Calculated properties

formula, space group, system, functional, remark, result
Cr3Pd7, "C2/m, No. 12", "(110) slab, 14.9 Å film", r²SCAN, not the ground state, work function φ 4.6 eV
TiMo3Ga2C2, "P3m1, No. 156", -, LDA, -, DOS near E_F (about ±0.4 eV) 0.504 states/eV per atom